Calculated properties

Sc2ON [C2/c] by r²SCAN => minimum Sc–N interatomic distance 2.19 angstrom, minimum Sc–O interatomic distance 2.24 angstrom
LiMn(SO4)(OH) [P21/c] by r²SCAN+U => calculated lowest direct bandgap 4.31 eV
Sc5Ge3S [#193] by r²SCAN (remark: metallic, and in good metals electrons carry most of the heat) => electronic contribution to the thermal conductivity at 300 K (Wiedemann–Franz law) 6.9 W/m·K, K/G 1.36, vl 6.38 km/s, transverse elastic wave velocity vt 3.88 km/s, mean sound velocity vm 4.29 km/s, Debye temp. 478 K, κL,min 1.1 W/m·K
Sb3Te2S2 [#12] by r²SCAN+rVV10 => occupied Te 5p band centre relative to EF -3.31 eV, S 3p orbital occupancy per atom 4.6, occupied S 3p band centre relative to EF -3.97 eV
TaNb14Ru [#123] by r²SCAN => mean imaginary part of the interband dielectric function from 800 to 2500 nm 29
Ni(BF4)F [#15] by r²SCAN+U => largest on-site spin moment (sphere-integrated) 1.74 μ_B, average spin splitting within 1 eV below the valence band maximum 0.012 eV, mean spin splitting ⟨ΔEs⟩ of the empty bands (lowest 1 eV) 0.024 eV, energy of the most stable non-altermagnetic spin configuration with respect to the most stable altermagnetic one 0.1 meV per magnetic atom
Pd2In2Sn [Pmmn] by r²SCAN => σ_abs/V for a small spherical nanoparticle in water at λ = 400–700 nm 16 μm²/μm³, σ_abs/V for a small spherical nanoparticle in water at λ = 700–1350 nm 4.4 μm²/μm³
C10H12O4 [#14] by r²SCAN+rVV10 shifted to the HSE06 gap => n (λ = 589 nm, E at 12° to c) 1.55, index of refraction along b at a wavelength of 589 nm 1.61, index of refraction at 22° to the a-axis for a wavelength of 589 nm 1.72
Ba2Pt6GaAs [#166] by r²SCAN => shear modulus 27.7 GPa, E-modulus 77.0 GPa, Poisson ratio 0.39, D_calc 12.1 g/cm³, bulk modulus (K) 113 GPa, Ranganathan–Ostoja-Starzewski anisotropy index 1.3
Sr5Zn2Bi [#140] by r²SCAN => net magnetization 0.074 T, spin polarization at the Fermi level 44 %
FeTaNbO6 [#102] by HSE => maximum magnitude of the atomic-sphere moment μ(Fe) 3.50 μ_B
rubidium lanthanum tungstate [#12] by r²SCAN => C44 21.3 GPa, C55 36.7 GPa, C66 46.3 GPa, C15 9.2 GPa, C25 5.2 GPa, C35 -1.7 GPa
Ni2ZnAl [#123] by r²SCAN => magnitude of the Zn quadrupole coupling constant 0.871 MHz, frequency of the uppermost Zn NQR line 0.261 MHz, Vzz(Al) 0.10 ×10²¹ V/m², quadrupole asymmetry parameter for aluminum 0.00, magnitude of the Al quadrupole coupling constant 0.364 MHz, frequency of the uppermost Al NQR line 0.109 MHz
Y3NiAl3Sn2 [P-62m] by r²SCAN => Y 4d orbital occupancy per atom 2.2, occupied Y 4d band centre relative to EF -2.40 eV, Ni 3d orbital occupancy per atom 8.8, occupied Ni 3d band centre relative to EF -2.20 eV, Al 3p orbital occupancy per atom 2.2, occupied Al 3p band centre relative to EF -3.34 eV
orthoferrite EuFeO3 [#62] by r²SCAN+U => O 2p orbital occupancy per atom 5.0, occupied O 2p band centre relative to the VBM -2.59 eV
Nb2W3 [#139] by r²SCAN => unscreened Drude ħω_p 7.14 eV, unscreened plasma energy (minimum over polarisation directions) 6.40 eV, lowest bulk plasmon energy 14.87 eV, quasi-static Q_LSPR (−ε1/ε2) at 633 nm 0.12, solar absorptance αs (opaque) 35 %, visible light transmittance of a 10 nm film 19 %